- monoclinic intermetallic IrIn2 (space group No. 12): DFT (r2SCAN) lowest ω_opt(Γ) (< 0 if imaginary) 80.56 cm^-1
- monoclinic intermetallic NiPtPd8Bi2 (space group No. 12): PET-MAD-S 1.6 (machine-learned potential) average volume per atom 16.2 Å³/atom
- rhombohedral Na2LaTlI6 (sodium lanthanum thallium iodide) (space group No. 146), at 3 GPa: TASK computed energy band gap 3.54 eV
- BiSbS3 (space group Pmn21): rVV10 lowest ω_opt(Γ) (< 0 if imaginary) 15.83 cm^-1
- trigonal ordered HfS1.5Te0.5 (space group No. 156): rVV10 formation energy -1.45 eV per atom
- cubic intermetallic PtAg3 (space group No. 221): HSE12 density of states N(E) averaged over approximately E_F ± 0.4 eV 0.207 states/eV per atom
- MgAg2In (space group Fm-3m): DFT (r2SCAN) density ρ 7.869 g cm⁻³, mean nearest-neighbor separation 2.897 Å, cell length a 6.691 Å, average Mg-site bond length (8 nearest neighbors) 2.897 Å
- orthorhombic Cs2Na2HfTe4 (cesium sodium hafnium telluride) (space group No. 21): DFT (r2SCAN) (remark: without LO-TO splitting) top zone-centre optical mode 219 cm^-1
- rhombohedral ordered ZnS0.5Te0.5 (space group No. 160): DFT (r2SCAN) average volume per atom 23.9 Å³/atom
- monoclinic Ga2Al2P3Sb (space group No. 8): DFT-PBEsol formation energy -0.35 eV per atom
- hexagonal CoGeN2 (space group No. 194): vdW-DF2 (remark: without LO-TO splitting) top zone-centre optical mode 592 cm^-1
- InSe (space group C2/m), +1.5% biaxial strain in the (100) plane: r²SCAN+rVV10 (remark: doubtful: it relaxed to a cell whose proportions differ from the given one's by over 8%) computed E_g^dir 1.494 eV [expt.: unstrained InSe (rhombohedral, R3m): smallest direct gap = 1.35 eV]
- tetragonal Y2BiO2 (yttrium bismuth oxide) (space group No. 139): DFT (LDA) lowest ω_opt(Γ) (< 0 if imaginary) 64.12 cm^-1
- monoclinic Be2Si2PBi3 (space group No. 5): rVV10 effective mass of electrons 0.37 mₑ
- Mg4Ga4PN3 (space group I4mm): hybrid DFT (HSE06) density of states N(E) averaged over approximately E_F ± 0.4 eV 0.080 states/eV per atom
- monoclinic MgBe2Te3 (magnesium beryllium telluride) (space group No. 9): DFT (r2SCAN) aggregate shear-wave velocity V_S 2.464 km/s, θ_D from the mean sound velocity 275.5 K